Crystal  Symmetry  System  Functional  Remark  Result
triclinic TaNbO5  P-1  -  HSE06  -  calculated least direct gap 4.54 eV
GaAl2Te3  C2/m  -  HSE06+D3  -  calculated band gap 1.04 eV
RhTc2O6  P42/mnm  -  r2SCAN  -  magnetic moment 0.00 μB per atom
hexagonal MnIr3  P63/mmc  (0001) surface  RPBE  -  adsorption energy of N by RPBE -0.79 eV
monoclinic Pb4Pt3Sn5O24  P2  -  r²SCAN+rVV10  -  magnetic moment 0.00 μB per atom
HgNb2S4  R-3m  -  r²SCAN+rVV10  the magnetic order is undecided  largest atomic moment 0.30 μB; magnetisation 0.09 T; size of the spin polarisation at Fermi level 52 %; lead of parallel spins over the best other order 1 meV per magnetic atom
cubic Ac2Hf2O7  Fd-3m  interstitial helium (He_{i})  r2SCAN  -  binding energy of one added He atom -0.87 eV; volume that one added He atom takes up 2.2 Å³; change of the cell's net moment with one He atom added 0.00 μB
monoclinic ScWO5  C2/c  -  r²SCAN+U  the magnetic order is undecided  magnetic moment 0.14 μB per atom
rhombohedral Pd3Se8  R-3  -  r2SCAN  -  bulk modulus 62 GPa
W8Fe2Al  I4/mmm  -  r2SCAN  -  shear modulus 133 GPa; Young's modulus 340 GPa
orthorhombic Y4RhSe3  Cmmm  (0 1 0) surface  RPBE  -  adsorption energy of H by RPBE -0.66 eV; adsorption energy of NH by RPBE -0.69 eV; adsorption energy of H less that of NH by RPBE 0.02 eV
orthorhombic HgSiI2  Pmma  (3 0 1) surface  r²SCAN+rVV10  perhaps lowered by a distortion  surface energy 0.11 J/m²
triclinic Os2SiS3  P-1  -  r²SCAN+rVV10  -  shear modulus 119 GPa; Young's modulus 291 GPa
orthorhombic Ti15TeO32  Fmm2  -  r²SCANh  -  calculated band gap 1.79 eV
Re23OsAl24Si24  Amm2  -  r2SCAN  -  density 9.95 g/cm³; energy above competing phases 58 meV/atom; cohesive energy 5.74 eV/atom; states at Fermi level 0.11 per eV per atom
HfZr3O8  I-42m  -  r2SCAN  -  density 7.14 g/cm³; energy above competing phases 32 meV/atom; cohesive energy 7.57 eV/atom